crystal, space group, system, method, vacuum work function [eV], experiment
LiSn3 (116), I4/mmm, -, r2SCAN+rVV10, 3.99, -
W2OsB2, Pnnm, (010) surface, r2SCAN+rVV10, 5.21, -
Y2Ir2Cd (112), Immm, -, r2SCAN, 3.60, -
LaMg2Si2 (110), P4/mmm, -, r2SCAN, 3.70, -
AlB2-type TaB2, P6/mmm, (10-11) surface, LDA, 4.75, TaB2 (P6/mmm): work function = 4.09 eV (298 K)
Sc2Au (210), Pnma, -, r2SCAN, 3.71, -
LaOs2B2 (101), Fddd, -, r2SCAN+rVV10, 3.88, -
SrCo2Ge2 (001), I4/mmm, -, r2SCAN+rVV10, 1.78, -
CaRhSn2 (010), Cmcm, -, r2SCAN+rVV10, 3.06, -
Ta2OsB2 (100), P4/mnc, -, r2SCAN+rVV10, 4.28, -